Calculated properties

- RuBi2O5 in P21/c: r2SCAN dE_g/dP -12.9 meV/GPa, calculated ∂Eg/∂(ln V) 0.95 eV, calculated direct band gap deformation potential ∂Eg,dir/∂ln V 1.05 eV, logarithmic volume derivative of the magnetic moment 0.45, bulk modulus B 73.6 GPa